First-principles data

| Crystal | Symmetry | Case | Theory | Lowest optical phonon at the zone centre (negative if imaginary) [cm⁻¹] |
|---|---|---|---|---|
| Ti-Ni-Pd compound TiNiPd2 | P4/mmm, No. 123 | at 6 GPa | PET-OMat-S (machine-learned potential) | 134.3 |